Simulation summary

| formula | symmetry | case | theory | result |
|---|---|---|---|---|
| Ag | C2/m, no. 12 | Pt_Ag center, Pt doping level: 12.5% | PBE | lattice parameter a 4.105 Å; b-axis length 4.108 Å; c-axis length 2.907 Å; ⟨dNN⟩ (dopant site, 12-fold coordination) 2.908 Å; relative variation of the volume per atom -2.429 % |
| ordered Ge0.625Si0.375 | R3m, no. 160 | B_Si center (site 1 of 3), site fraction 1/12 | PBEsol | lattice parameter a 3.911 Å; c-axis length 38.46 Å; ⟨dNN⟩ (dopant site, 4-fold coordination) 2.150 Å; relative variation of the volume per atom -2.630 % |
| ordered NiGe0.25Si0.75 | Pm, no. 6 | Pb_Ge center, site fraction 1/4 | LDA | lattice parameter a 5.164 Å; b-axis length 3.371 Å; c-axis length 5.575 Å; ⟨dNN⟩ (dopant site, 8-fold coordination) 2.594 Å; relative variation of the volume per atom 2.611 % |
| ordered Mg0.6Zn0.4O | R-3m, no. 166 | Sb_Mg center (site 2 of 2), site fraction 1/12 | PBE | lattice parameter a 3.089 Å; c-axis length 37.62 Å; ⟨dNN⟩ (dopant site, 6-fold coordination) 2.281 Å; relative variation of the volume per atom 5.361 % |